Computed values

According to HSE06 hybrid DFT, Sn substituting for Sb in In2AlAs2Sb (space group P3m1) (under -1.6% of biaxial strain in the (0001) plane (on the ordered crystal's own axes), 1 in 4) has a calculated electronic gap between occupied and empty levels of 0.000 eV.

At the DFT (PBE) level, a Si substitutional on Ga in ordered NiGa0.5Al0.5 (space group P4/mmm, No. 123) (doped with 12.5% silicon) shows an a-axis lattice constant of 4.077 Å, a lattice constant c of 2.928 Å, an average distance from the impurity site to the 8 nearest atoms of 2.430 Å and a per-atom volume change ΔV/V0 of -0.673 %.

At the PBE+D3(BJ) level, SnSSe (space group Cm, No. 8) shows an a-axis lattice constant of 13.51 Å, a unit-cell edge length b of 3.752 Å, a lattice constant c of 8.755 Å, a density ρ of 5.306 g cm⁻³, a mean nearest-neighbour distance of 2.624 Å and an angle β between the conventional lattice vectors a and c of 103.5 degrees.

According to PBE+D3(BJ), a freestanding sheet of HfSSe (space group P3m1, No. 156) (3L) has an ionization energy of 5.72 eV.

According to DFT (PBE), a B1 tin carbide(0 0 1) slab (7.1 Å thick film) has an electron work function of 4.24 eV.

At the r2SCAN meta-GGA level, Cl substituting for O in a sheet of VOBr (12.5% Cl) (remark: doubtful) shows an electron work function of 5.38 eV.

According to HSE06@PBE, the neutral Cd self-interstitial in Cd3SSe2 (space group I-4m2, No. 119) (30-atom host supercell) has a calculated maximum gap around the Fermi energy of 0.856 eV and a calculated electronic gap between occupied and empty levels of 0.854 eV.

At the DFT-LDA level, a sheet of TaWSe4 (space group C2/m) (2 layers) shows an electron work function of 5.80 eV.

According to PBEsol+U, the (11-20) surface of delafossite PdCoO2 (space group R-3m) (4.3 Å film) has a density of states within about 0.2 eV of the Fermi energy of 0.457 states/eV per atom.

According to BLYP, an AlZr3(1 1 1) slab (space group Pm-3m, No. 221) (5.1 Å thick film) (remark: doubtful: it includes the strain energy of another functional's geometry) has a surface energy γ of 1.38 J/m^2.

According to DFT (PBE), RhFeSc (space group Imma, No. 74) has a magnetic moment per atom of 0.70 μ_B/atom.

At the RPBE level, a neutral In monovacancy (next to 1 As and 3 P) in Ga2In2AsP3 (space group R3m, No. 160) (vs. pure elements, 32 atoms/cell) shows a defect formation enthalpy ΔHf of 3.25 eV.

Measurements on bulk In2O3 (corundum type, R-3c) find a band gap of 3.0 eV (approximate). According to LDA (VWN), a corundum-type indium(III) oxide(0001) slab (space group R-3c, No. 167) (9.7 Å thick film) has a calculated band-gap energy of 1.39 eV.

At the PET-OMat-S+D3(BJ) (machine-learned potential) level, a freestanding sheet of GaIn2Se3 (space group Cm, No. 8) (number of layers: 1) shows a heat of formation of -0.44 eV/atom.

At the DFT-LDA level, the (100) surface of InAlN2 (space group Pmn21) (8.2 Å film) (remark: doubtful: it includes the strain energy of another functional's geometry) shows a surface energy γ of 1.74 J/m^2.

According to r2SCAN meta-GGA, W3Nb2S5Se5 (space group Cm, No. 8) has a density of states within about 0.4 eV of the Fermi energy of 0.298 states/eV per atom.